Simulation summary

crystal	symmetry	system	functional	remark	result
the reaction Ir(cod)* + O* → Ir* + cyclo[CH(O)CH2CH2CHCHCH2CH2CH]* on Ir(111)	-	cod: 1,5-cyclooctadiene	RPBE//rev-vdW-DF2	only an estimate, as no saddle converged	activation energy Ea (reference: reactants adsorbed separately) 3.92 eV
Rh(111) (clean surface)	-	surface Rh atom (bonded to 9 Rh, and to 2 C of the adsorbate; 0.2 Å above the adsorbate-free surface's top heavy atom; one of 3 alike) beside intact adsorbed benzene, coverage 1.01 per nm²	r2SCAN+rVV10	-	minimum Rh–Rh bond length 2.67 Å; Rh-Rh bond length (max) 2.79 Å; rhodium–carbon bond distance to the adsorbate 2.17 Å
substitutional N on the O site in amorphous In-Zn-O (In:Zn = 1:2)	-	at an O site originally bonded to Zn at 1.86 Å, Zn at 1.90 Å, Zn at 1.90 Å	DFT (r2SCAN)	a learned potential made the glass; not checked against measurements, and a related check on crystals missed; one site in one model	(+1/−1) thermodynamic transition level above the valence band edge 0.88 eV
unsupported (100) slab of rutile TiO2 (space group P42/mnm) containing 6 cation layers	-	bare	one-shot HSE06 on r2SCAN+rVV10 orbitals and geometries	not checked against measurements; these methods wrongly put other TiO2 phases below rutile	E − E_bulk(rutile, P42/mnm) 211.5 meV per cation
ferroelectric orthorhombic (Pca2_1) ZrO2(001) sandwiched between short-circuited Si-terminated CoSi2(001) electrodes	-	8 cation planes thick, fluorite-type CoSi2 strained to fit the film, abrupt single-domain model, polarization counted from cubic fluorite	HSE06 band edges on the r2SCAN+rVV10 line-up	this method missed its lab check	electron SBH at the interface on the tail side of the polarization vector 1.80 eV; electron injection barrier at the electrode to which the polarization points 1.77 eV; p-type Schottky barrier with polarisation pointing away from the interface 3.72 eV; hole injection barrier at the electrode to which the polarization points 3.75 eV
carbon-doped oxide (SiCOH) with one CH3 for every three Si (amorphous Si30C10O55H30 model)	-	reaction Si-CH3 + HF → Si-F + CH4 of one molecule with one Si-CH3 bond, at one 1.83 Å bond picked as typical, with the attacked Si bonded to 3 O and 1 C, and the leaving C to 3 H and 1 Si at angles of 110°, 110° and 112° to the bond	rev-vdW-DF2 on r2SCAN+rVV10 geometries	the same calculation in r2SCAN+rVV10 missed its lab check on reaction energies; the glass is a bond-switching model	reaction energy (relative to the gas-phase molecule and pristine glass, by-product in the gas phase, negative if exothermic) -1.36 eV
wurtzite GaN with Li on 12.5% of the cation sites and Ta on 12.5% of the cation sites	-	stress-free, one quasi-random Ga36Li6Ta6N48 cell	r2SCAN+rVV10	-	volume per cation 23.23 Å3; unit-cell c/a ratio 1.566; mean wurtzite internal parameter u 0.3941
4H-SiC	P6_3mc	Ta-on-Si substitution, on the 2a site with 4 C neighbours at a mean 1.88 Å	hybrid DFT (HSE06)	a lower state may be missing; a further charge may be stable	highest stable charge q 1 e
bcc Mo Σ13 (431)[-111] symmetric tilt grain boundary containing Ti	-	substituting for Mo 3.5 Å from the boundary plane, one solute atom per 1.01 nm²	DFT (r2SCAN)	this method missed its lab check	ΔE_seg (bulk Mo substitutional reference, negative = exothermic segregation) 0.18 eV
a single Cu adatom on bare TiN(100)	-	-	rev-vdW-DF2	the same calculation in r2SCAN+rVV10 missed its lab check on metal adatoms; the program warned about an electronic state	adsorption energy relative to the free atom (negative = bound) -1.740 eV
diamond cubic Si	-	H-vacancy pair (H_i–V_Si), charge -1, spin 1, about C3v symmetry, nucleus: Si with 4 Si at 2.36 Å, 3.95 Å from the atom with the most spin, mean of 3 alike	DD-PBE0 on HSE06 geometries	the ground state is unsure; the isotropic part lacks core polarization	isotropic HFCC of ²⁹Si -9.48 MHz; anisotropic ²⁹Si hyperfine constant b (A∥ = a + 2b) -1.57 MHz
gas-phase dissociation GaH2(NHtBu)⁻ → GaH(NHtBu) + H⁻	-	-	ωB97M-V//ωB97X-D3(BJ)	not checked against measurements; the ion is at best metastable	fragmentation energy at 0 K 2.61 eV
Al(Me-amd)(C2H5)2 adsorbed on Al/Rh-terminated RhAl(110)	-	Me-amd: N,N'-dimethylacetamidinate	detailed balance with unit sticking on rev-vdW-DF2	this method missed its lab check on binding energies	log10 k_des (s⁻¹) at 200 °C 2.6; log10 k_des (s⁻¹) at 300 °C 5.9; log10 k_des (s⁻¹) at 400 °C 8.1
Br-loss channel forming IrCl2Br⁻ in DEA to gaseous IrCl2Br2	-	-	ωB97M-V//ωB97X-D3(BJ)	not checked against measurements; a ground state's spin is unsure	0 K thermochemical limit for the reaction -1.95 eV
Sc-doped m-HfO2 (P21/c), 12.5 cat% Sc, with 3.12% compensating O vacancies	-	clamped to the polar phase's (111) plane at +2% biaxial strain, in its own lowest orientation, one quasi-random Hf28Sc4O62 cell	r2SCAN+rVV10	-	effective coordination number of Sc 6.1; average bond length lav of Sc 2.120 Å; effective coordination number of Hf 6.5; average bond length lav of Hf 2.117 Å; effective coordination number of O 3.4; average bond length lav of O 2.116 Å
the reaction Al(CH3CH(CH2)CH3)2(CH3)* → Al(CH3CH(CH2)CH3)(CH3)* + CH3CH(CH2)CH3* on Al-terminated γ-TiAl(110)	-	-	harmonic transition-state theory on RPBE//rev-vdW-DF2	-	log10 kb (s⁻¹ per site, unit coverages) at 300 °C 7.4; log₁₀ of the surface reaction probability per collision from the gas phase at 300 °C -9.6